compound  symmetry  theory  result
SnSc2Se4  Cmcm  r2SCAN meta-GGA  hole mass (along a) 0.36 m_e; hole mass (along b) 0.43 m_e; hole mass (along c) 1.8 m_e
C22H24CuN4O4  P-1  r²SCAN+rVV10  hole mass (at 2° from a) 17 m_e
C6H16Cl4N4Pt  P21/c  r²SCAN+rVV10  hole mass (along b) 4.4 m_e; hole mass (at 9° from c) 5.1 m_e; hole mass (at 9° from the normal to the bc plane) 9.4 m_e
CdZnS2  Cm  r2SCAN meta-GGA  hole mass (along b) 0.43 m_e; hole mass (at 25° from the normal to the ab plane) 0.93 m_e; hole mass (along [10−1]) 1.8 m_e
monoclinic Li2SO4  -  r2SCAN meta-GGA  hole mass (at 8° from c) 9.6 m_e; hole mass (at 8° from the normal to the bc plane) 19 m_e; hole mass (along b) 31 m_e
NaAg3F6  Amm2  r2SCAN meta-GGA  hole mass (along b) 3.4 m_e; hole mass (along a) 7.8 m_e
IrHCl4  C2/c  r²SCAN+rVV10  hole mass (at 15° from [10−1]) 1.7 m_e; hole mass (at 8° from [101]) 10 m_e; hole mass (along b) 24 m_e
C8H8AgF3N4O3S  P-1  r²SCAN+rVV10  hole mass (at 12° from the normal to the bc plane) 11 m_e; hole mass (at 10° from [01−1]) 28 m_e; hole mass (at 11° from [011]) 38 m_e
PaNBr  R-3m  r²SCAN+rVV10  hole mass (in the ab plane) 3.1 m_e; hole mass (along c) 24 m_e
SnRbIO6  P6_322  r2SCAN meta-GGA  hole mass (in the ab plane) 7.6 m_e; hole mass (along c) 7.8 m_e
K3AcPu2O9  P3m1  r2SCAN meta-GGA  hole mass (in the ab plane) 16 m_e
PbIn2UCl8  P2/m  r²SCAN+rVV10  hole mass (at 8° from the normal to the bc plane) 1.8 m_e; hole mass (at 8° from c) 7.7 m_e; hole mass (along b) 8.8 m_e
Y2AtCl2  C2/m  r²SCAN+rVV10  hole mass (along b) 6.0 m_e; hole mass (along a) 7.1 m_e; hole mass (normal to the ab plane) 39 m_e
C28H26N4O10S2  P-1  r²SCAN+rVV10  hole mass (at 10° from [110]) 3.1 m_e; hole mass (at 21° from the normal to the bc plane) 5.5 m_e; hole mass (at 3° from the normal to the ab plane) 35 m_e
Ga2HgSe2  R-3m  r²SCAN+rVV10  hole mass (in the ab plane) 2.6 m_e; hole mass (along c) 0.13 m_e
Cs8ZrMo6O24  C2/m  r2SCAN meta-GGA  hole mass (at 4° from c) 33 m_e
PbAm3I8  P3m1  r²SCAN+rVV10  hole mass (in the ab plane) 2.2 m_e
TaLiF6  R-3  r2SCAN meta-GGA  hole mass (in the ab plane) 15 m_e; hole mass (along c) 12 m_e
Sn2BaO3  Cmcm  r2SCAN meta-GGA  hole mass (along c) 0.29 m_e; hole mass (along a) 0.37 m_e; hole mass (along b) 0.84 m_e
Ba3Te2F2  C2/m  r²SCAN+rVV10  hole mass (at 13° from [10−1]) 0.45 m_e; hole mass (along b) 1.1 m_e; hole mass (at 18° from [101]) 1.7 m_e
RbK2AlF6  P21/c  r2SCAN meta-GGA  hole mass (at 2° from the normal to the ab plane) 12 m_e; hole mass (along b) 22 m_e; hole mass (at 2° from a) 36 m_e
Na3GaCr2O6  C2/m  r²SCAN+U  hole mass (along b) 7.8 m_e; hole mass (at 9° from the normal to the bc plane) 8.4 m_e; hole mass (at 9° from c) 11 m_e
Al2Rb3As3  P2_1/m  r²SCAN+rVV10  hole mass (along b) 0.83 m_e; hole mass (along c) 1.1 m_e; hole mass (normal to the bc plane) 30 m_e
C10H12N2O  P-1  r²SCAN+rVV10  hole mass (at 18° from the normal to the bc plane) 5.9 m_e; hole mass (at 24° from the normal to the ac plane) 16 m_e; hole mass (at 16° from c) 25 m_e